ωB97X-D3(BJ) gives gaseous SiCl(NH3)⁻ (triplet, in loosely held pieces, anion of: amminechlorosilicon) a Hirshfeld charge q(Si) of -0.55 e, a Hirshfeld charge q(Cl) of -0.36 e, a net Hirshfeld spin population at the Si site of 1.78 and a net Hirshfeld spin population at the Cl site of 0.16.